Task: estimate the GGA-PBEsol result for Ca$_{2}$Pt$_{6}$Si$_{3}$ (P31m, trigonal).
Answer: DOS within ~0.4 eV of E$_{F}$ 0.392 states/eV per atom

Task: estimate the SOGGA result for ZrTiPd2Cu2Al2 (P-4m2).
Answer: DOS within ~0.4 eV of E$_{F}$ 0.458 states/eV per atom

Task: estimate the HSE result for the Ga$_\text{Ni}$ defect in H$_{2}$NiC$_{2}$N$_{4}$ (Pnnm, orthorhombic) (on 1 of 4 sublattice sites) (remark: doubtful).
Answer: calculated widest band gap in the vicinity of the Fermi level 1.069 eV

Task: estimate the r2SCAN+rVV10 result for the O$_\text{i}$ (q = 0) defect in ScRhNi$_{2}$B (P4/mmm, tetragonal) (30-atom supercell, referenced to the pure elements) (remark: doubtful: it includes the strain energy of another functional's geometry).
Answer: defect formation enthalpy ΔH$_{f}$ -3.16 eV

Q: What does BEEF-vdW give for BaMo$_{2}$F$_{8}$ (Immm, orthorhombic) (remark: not the ground state)?
A: The net magnetization is 0.55 Bohr magnetons per atom.

Q: What does PET-MAD-S 1.6 (machine-learned potential) give for the S$_\text{Te}$ defect (next to 6 Bi) in SnGeBi$_{2}$Te$_{5}$ (R3m, rhombohedral) (on 1 of 20 sublattice sites) (remark: doubtful: it includes the strain energy of another functional's geometry)?
A: The substitution energy E$_{sub}$ is -0.15 eV.

Task: estimate the HSE result for Ti2GeN (P63/mmc).
Answer: DOS within ~0.4 eV of E$_{F}$ 0.392 states/eV per atom, VRH shear modulus G 97.67 GPa, isotropic Young's modulus in the Voigt–Reuss–Hill (VRH) scheme 249.6 GPa, second-order elastic constant C$_{11}$ 281.8 GPa, second-order elastic constant C$_{12}$ 129.7 GPa and second-order elastic constant C$_{13}$ 133.1 GPa

Q: What does HSE give for BaYbLuNiO$_{5}$ (Imm2, orthorhombic) (remark: 4f moments left out)?
A: The largest local magnetic moment (spin contribution) is 1.702 Bohr magnetons and the mixing enthalpy with respect to Immm BaYb$_{2}$NiO$_{5}$ and Immm BaLu$_{2}$NiO$_{5}$ is 0.111 meV/atom.